{"compound": "SiO2(101) (α-cristobalite, 4.9 single silanols/nm²)", "system": "band of the bend of OH bonded to Hf and Si (mixed with the bend of OH bonded to Si; motion of the slab's own bonds; 2 modes per cell) at the reacting site after the step Hf-O-H* + SiH3(NiPr2) → Hf-O-SiH3* + HNiPr2 (earlier: HfCl4 binds at O-H and loses Cl as HCl, then H2O replaces the grafted group's Cl with OH, releasing HCl (three times)), 1.6 nm² supercell", "method": "r2SCAN+rVV10", "remark": "the product may have lower forms", "share of the named motion in the band [%]": 39}